Na3AlSe3 (P21/c) | r²SCAN+rVV10 shifted to the HSE06 gap | direct absorption onset at α = 1 μm⁻¹ 3.78 eV | computed blueshift of the absorption onset from the bandgap 0.29 eV | direct absorption onset at α = 10 μm⁻¹ 4.45 eV | α_dir(589 nm) 0.00 per μm | ideal solar cell efficiency for a 0.5 μm thick absorber with direct absorption only 0.3 %
RbBaCrF₆ (Imma) | r²SCAN+U shifted to the HSE06 gap | direct absorption onset at α = 1 μm⁻¹ 5.17 eV | computed blueshift of the absorption onset from the bandgap 0.49 eV | direct absorption onset at α = 10 μm⁻¹ 8.56 eV | α_dir(589 nm) 0.00 per μm | ideal solar cell efficiency for a 0.5 μm thick absorber with direct absorption only 0.0 %
potassium hexahydroxostannate(IV) (R3̄) | r²SCAN shifted to the HSE06 gap | direct absorption onset at α = 1 μm⁻¹ 5.97 eV | computed blueshift of the absorption onset from the bandgap 0.25 eV | direct absorption onset at α = 10 μm⁻¹ 6.83 eV | α_dir(589 nm) 0.00 per μm | ideal solar cell efficiency for a 0.5 μm thick absorber with direct absorption only 0.0 %
TbNi(SO₄)(OH)₃ (Pnma) | r²SCAN+U shifted to the HSE06 gap (remark: 4f levels left out) | direct absorption onset at α = 1 μm⁻¹ 5.77 eV | computed blueshift of the absorption onset from the bandgap 0.11 eV | direct absorption onset at α = 10 μm⁻¹ 7.16 eV | α_dir(589 nm) 0.00 per μm | ideal solar cell efficiency for a 0.5 μm thick absorber with direct absorption only 0.0 %
K₃Mn₂SnBr₉ (P3̄m1) | r²SCAN+U+rVV10 shifted to the HSE06 gap | direct absorption onset at α = 1 μm⁻¹ 3.45 eV | computed blueshift of the absorption onset from the bandgap 0.43 eV | direct absorption onset at α = 10 μm⁻¹ 3.57 eV | α_dir(589 nm) 0.00 per μm | ideal solar cell efficiency for a 0.5 μm thick absorber with direct absorption only 1.2 %
zinc(II) chloride (Pna2₁) | r²SCAN+rVV10 shifted to the HSE06 gap | direct absorption onset at α = 1 μm⁻¹ 5.62 eV | computed blueshift of the absorption onset from the bandgap 0.03 eV | direct absorption onset at α = 10 μm⁻¹ 6.25 eV | α_dir(589 nm) 0.00 per μm | ideal solar cell efficiency for a 0.5 μm thick absorber with direct absorption only 0.0 %
Sn₄SF₆ (Cmc2₁) | r²SCAN+rVV10 shifted to the HSE06 gap | direct absorption onset at α = 1 μm⁻¹ 3.21 eV | computed blueshift of the absorption onset from the bandgap 0.02 eV | direct absorption onset at α = 10 μm⁻¹ 3.89 eV | α_dir(589 nm) 0.00 per μm | ideal solar cell efficiency for a 0.5 μm thick absorber with direct absorption only 2.7 %
BaTcF6 (R-3) | r²SCAN shifted to the HSE06 gap | direct absorption onset at α = 1 μm⁻¹ 5.93 eV | computed blueshift of the absorption onset from the bandgap 1.58 eV | direct absorption onset at α = 10 μm⁻¹ 7.15 eV | α_dir(589 nm) 0.00 per μm | ideal solar cell efficiency for a 0.5 μm thick absorber with direct absorption only 0.0 %
Cs3NiF7 (P4/mbm) | r²SCAN+U shifted to the HSE06 gap | direct absorption onset at α = 1 μm⁻¹ 4.56 eV | computed blueshift of the absorption onset from the bandgap 1.79 eV | direct absorption onset at α = 10 μm⁻¹ 4.70 eV | α_dir(589 nm) 0.00 per μm | ideal solar cell efficiency for a 0.5 μm thick absorber with direct absorption only 1.4 %
CsH2AsO4 (Fdd2) | r²SCAN shifted to the HSE06 gap | direct absorption onset at α = 1 μm⁻¹ 6.41 eV | computed blueshift of the absorption onset from the bandgap 0.35 eV | direct absorption onset at α = 10 μm⁻¹ 7.24 eV | α_dir(589 nm) 0.00 per μm | ideal solar cell efficiency for a 0.5 μm thick absorber with direct absorption only 0.0 %
Cs₂Al₂O(PO₄)₂ (P1̄) | r²SCAN shifted to the HSE06 gap | direct absorption onset at α = 1 μm⁻¹ 7.57 eV | computed blueshift of the absorption onset from the bandgap 0.76 eV | direct absorption onset at α = 10 μm⁻¹ 8.65 eV | α_dir(589 nm) 0.00 per μm | ideal solar cell efficiency for a 0.5 μm thick absorber with direct absorption only 0.0 %
MgZnS₂ (Cm) | r²SCAN shifted to the HSE06 gap | direct absorption onset at α = 1 μm⁻¹ 3.86 eV | computed blueshift of the absorption onset from the bandgap 0.02 eV | direct absorption onset at α = 10 μm⁻¹ 4.89 eV | α_dir(589 nm) 0.00 per μm | ideal solar cell efficiency for a 0.5 μm thick absorber with direct absorption only 0.1 %
Li₂PbUBr₈ (P1̄) | r²SCAN+U shifted to the HSE06 gap | direct absorption onset at α = 1 μm⁻¹ 3.19 eV | computed blueshift of the absorption onset from the bandgap 0.45 eV | direct absorption onset at α = 10 μm⁻¹ 5.01 eV | α_dir(589 nm) 0.00 per μm | ideal solar cell efficiency for a 0.5 μm thick absorber with direct absorption only 2.3 %
Na₂Zn₂TeO₆ (C2/m) | r²SCAN shifted to the HSE06 gap | direct absorption onset at α = 1 μm⁻¹ 4.89 eV | computed blueshift of the absorption onset from the bandgap 1.00 eV | direct absorption onset at α = 10 μm⁻¹ 5.56 eV | α_dir(589 nm) 0.00 per μm | ideal solar cell efficiency for a 0.5 μm thick absorber with direct absorption only 0.0 %
CsDyMnBr6 (P312) | r²SCAN+U+rVV10 shifted to the HSE06 gap (remark: 4f levels left out) | direct absorption onset at α = 1 μm⁻¹ 5.03 eV | computed blueshift of the absorption onset from the bandgap 0.17 eV | direct absorption onset at α = 10 μm⁻¹ 5.67 eV | α_dir(589 nm) 0.00 per μm | ideal solar cell efficiency for a 0.5 μm thick absorber with direct absorption only 0.0 %
C₁₂H₁₂CoN₄O₄ (C2/c) | r²SCAN+rVV10 shifted to the HSE06 gap | direct absorption onset at α = 1 μm⁻¹ 3.73 eV | computed blueshift of the absorption onset from the bandgap 0.05 eV | direct absorption onset at α = 10 μm⁻¹ 4.04 eV | α_dir(589 nm) 0.00 per μm | ideal solar cell efficiency for a 0.5 μm thick absorber with direct absorption only 0.3 %
FrAgS (Cmcm) | r²SCAN+rVV10 shifted to the HSE06 gap | direct absorption onset at α = 1 μm⁻¹ 3.49 eV | computed blueshift of the absorption onset from the bandgap 0.76 eV | direct absorption onset at α = 10 μm⁻¹ 3.90 eV | α_dir(589 nm) 0.00 per μm | ideal solar cell efficiency for a 0.5 μm thick absorber with direct absorption only 1.3 %
PbFCl-type barium bromide fluoride | r²SCAN+rVV10 shifted to the HSE06 gap | direct absorption onset at α = 1 μm⁻¹ 6.85 eV | computed blueshift of the absorption onset from the bandgap 0.79 eV | direct absorption onset at α = 10 μm⁻¹ 7.23 eV | α_dir(589 nm) 0.00 per μm | ideal solar cell efficiency for a 0.5 μm thick absorber with direct absorption only 0.0 %
KSr₂NpCl₈ (Pmmm) | r²SCAN+rVV10 shifted to the HSE06 gap | direct absorption onset at α = 1 μm⁻¹ 4.99 eV | computed blueshift of the absorption onset from the bandgap 1.19 eV | direct absorption onset at α = 10 μm⁻¹ 5.36 eV | α_dir(589 nm) 0.00 per μm | ideal solar cell efficiency for a 0.5 μm thick absorber with direct absorption only 0.0 %
ScAs₃O₉ (Cc) | r²SCAN shifted to the HSE06 gap | direct absorption onset at α = 1 μm⁻¹ 5.82 eV | computed blueshift of the absorption onset from the bandgap 0.42 eV | direct absorption onset at α = 10 μm⁻¹ 6.26 eV | α_dir(589 nm) 0.00 per μm | ideal solar cell efficiency for a 0.5 μm thick absorber with direct absorption only 0.0 %
C₂H₁₅MgNO₁₁S (P1̄) | r²SCAN+rVV10 shifted to the HSE06 gap | direct absorption onset at α = 1 μm⁻¹ 7.44 eV | computed blueshift of the absorption onset from the bandgap 0.09 eV | direct absorption onset at α = 10 μm⁻¹ 8.09 eV | α_dir(589 nm) 0.00 per μm | ideal solar cell efficiency for a 0.5 μm thick absorber with direct absorption only 0.0 %
Ca₂TiO₄ (P2₁/c) | r²SCAN shifted to the HSE06 gap | direct absorption onset at α = 1 μm⁻¹ 6.02 eV | computed blueshift of the absorption onset from the bandgap 0.05 eV | direct absorption onset at α = 10 μm⁻¹ 6.39 eV | α_dir(589 nm) 0.00 per μm | ideal solar cell efficiency for a 0.5 μm thick absorber with direct absorption only 0.0 %
CsHg2InCl4 (P1) | r²SCAN+rVV10 shifted to the HSE06 gap | direct absorption onset at α = 1 μm⁻¹ 3.03 eV | computed blueshift of the absorption onset from the bandgap 0.22 eV | direct absorption onset at α = 10 μm⁻¹ 3.85 eV | α_dir(589 nm) 0.00 per μm | ideal solar cell efficiency for a 0.5 μm thick absorber with direct absorption only 3.8 %
K₃Tm₂YSe₆ (C2/m) | r²SCAN+rVV10 shifted to the HSE06 gap (remark: 4f levels left out) | direct absorption onset at α = 1 μm⁻¹ 3.66 eV | computed blueshift of the absorption onset from the bandgap 0.90 eV | direct absorption onset at α = 10 μm⁻¹ 3.74 eV | α_dir(589 nm) 0.00 per μm | ideal solar cell efficiency for a 0.5 μm thick absorber with direct absorption only 0.5 %